{"formula": "Ti2PdCoZn2In2", "sg": "P-4m2", "xc": "r²SCAN", "formation energy [eV per atom]": -0.2}
{"formula": "monoclinic HfMo₂O₈", "sg": "C2/c, monoclinic", "case": "+3% uniaxial strain along [100]", "xc": "HSE06", "lowest optical phonon at the zone centre (negative if imaginary) [cm⁻¹]": 62.80}
{"formula": "tetragonal In₂SSe₂", "sg": "I4₁md, tetragonal", "xc": "PET-OMat-S (machine-learned potential)", "formation energy [eV per atom]": -0.5}
{"formula": "trigonal AlB₂N₃", "sg": "P3m1, trigonal", "case": "+0.5% uniaxial strain along [11-20]", "xc": "M06-2X", "computed band gap [eV]": 7.3}
{"formula": "monoclinic MgPbCdSnTe₄", "sg": "P2/m, monoclinic", "xc": "SCAN", "formation energy [eV per atom]": -0.4}
{"formula": "Ti3CuAl2", "sg": "P2/m", "xc": "LDA", "remark": "doubtful: it includes the strain energy of another functional's geometry", "formation energy [eV per atom]": -0.3}
{"formula": "orthorhombic ScAl₂B₂N₅", "sg": "Imm2, orthorhombic", "xc": "PBEsol", "bulk modulus [GPa]": 227}
{"formula": "Cd2Hg2S3Te", "sg": "Pm", "xc": "r²SCAN", "formation energy [eV per atom]": -0.5}
{"formula": "orthorhombic Nb₅Cr", "sg": "Cmmm, orthorhombic", "xc": "r²SCAN", "density of states within about 0.2 eV of the Fermi level [states/eV per atom]": 1.227}
{"formula": "tetragonal Ru₃Co₂Al₅", "sg": "P4/mmm, tetragonal", "xc": "r²SCAN", "remark": "doubtful: the k-mesh, or the interpolation on it, may be too coarse", "density of states within about 0.2 eV of the Fermi level [states/eV per atom]": 0.577}
{"formula": "cubic NbCoSi", "sg": "F4̄3m, cubic", "xc": "LDA", "remark": "without LO-TO splitting", "highest zone-center phonon frequency [cm⁻¹]": 345}
{"formula": "triclinic HfTeSe₂S₂", "sg": "P1̄, triclinic", "xc": "r2SCAN+D3(BJ)", "lattice constant a [Å]": 7.123, "lattice constant b [Å]": 7.180, "lattice constant c [Å]": 7.519, "density [g/cm³]": 5.799, "mean distance to the nearest neighbour [Å]": 2.615}
{"formula": "hexagonal LaAlSn", "sg": "P6̄m2, hexagonal", "xc": "r²SCAN", "remark": "doubtful", "mean Fermi velocity [10⁵ m/s]": 3.334}
{"formula": "tetragonal NbMo₂W", "sg": "P4/mmm, tetragonal", "xc": "LAK", "computed band gap [eV]": 0.0}
{"formula": "rhombohedral NaYIn₂I₆", "sg": "R3, rhombohedral", "xc": "r²SCAN", "remark": "without LO-TO splitting", "highest zone-center phonon frequency [cm⁻¹]": 156}
{"formula": "orthorhombic WMoIrCu", "sg": "Pmmm, orthorhombic", "xc": "PBEsol", "formation energy [eV per atom]": 0.1}
{"formula": "tetragonal BaMgAg", "sg": "P4/nmm, tetragonal", "xc": "HSE06", "formation energy [eV per atom]": -0.2}
{"formula": "orthorhombic Co₃Pd", "sg": "Immm, orthorhombic", "xc": "MACE-MPA-0 (machine-learned potential)", "volume [Å³ per atom]": 12}
{"formula": "rhombohedral W₂GaC", "sg": "R3m, rhombohedral", "case": "+2.4% biaxial strain in the (0001) plane", "xc": "r²SCAN", "lattice constant a [Å]": 3.067, "lattice constant c [Å]": 19.68, "density [g/cm³]": 13.97, "mean distance to the nearest neighbour [Å]": 2.280, "shortest distance from Ga to its first shell of neighbours [Å]": 2.729, "longest distance from Ga to its first shell of neighbours [Å]": 3.067}
{"formula": "trigonal LuTiSbO₆", "sg": "P312, trigonal", "xc": "r²SCAN", "computed smallest direct gap [eV]": 3.354}
{"formula": "orthorhombic Li₂SOH₂", "sg": "Pmn2₁, orthorhombic", "xc": "MACE-MPA-0 (machine-learned potential)", "bulk modulus [GPa]": 30}
{"formula": "cubic MgScNiCu", "sg": "F4̄3m, cubic", "xc": "LDA", "density of states within about 0.2 eV of the Fermi level [states/eV per atom]": 0.671, "mean Fermi velocity [10⁵ m/s]": 5.323}
{"formula": "TiIrCoIn", "sg": "F-43m", "case": "on the lattice of ScIrCoIn", "xc": "PBEsol", "remark": "without LO-TO splitting", "highest zone-center phonon frequency [cm⁻¹]": 196}
{"formula": "Ruddlesden-Popper Ba₂SnO₄", "case": "+3% uniaxial strain along [100]", "xc": "GW (G₀W₀@HSE06)", "computed band gap [eV]": 4.8}